DFT results

| formula | space group | system | theory | remark | result |
|---|---|---|---|---|---|
| rhombohedral MoS2 | - | at 0.5 GPa | HSE06@PBE | - | calculated direct gap E_g,dir 2.446 eV |
| TiSnS4 | P3m1 | under uniaxial strain of -1.5% in the [11-20] direction | PBE+D3(BJ) | - | strain energy per atom 2.017 meV atom⁻¹; uniaxial normal stress (compression negative) -2.011 GPa |
| InAl3PAs3 | Pm | - | GFN1-xTB (tight binding) | - | cell volume per atom 23 Å3/atom |
| Sr3P2As4Cl4 | P3m1 | - | r²SCAN+rVV10 | doubtful: it includes the strain energy of another functional's geometry | formation energy from the elements -1.0 eV per atom |
| LaLuAl2O6 | P4/mmm | at 5 GPa | r²SCAN | - | relative volume variation -2.141 % |
| HfFe6Ga6 | Immm | - | PET-OMat-S (machine-learned potential) | - | cell volume per atom 14 Å3/atom |
| ZrTe2 | Pa-3 | - | GGA-PBE | doubtful: it includes the strain energy of another functional's geometry | E − E(Cmce) 277.0 meV atom⁻¹ |
| KSb2 | Fd-3m | - | MACE-MPA-0 (machine-learned potential) | - | polycrystalline longitudinal elastic wave velocity v_l 3.267 km s⁻¹; speed of sound (shear waves, polycrystal) 1.589 km s⁻¹; Debye temperature from elastic constants 166.8 K |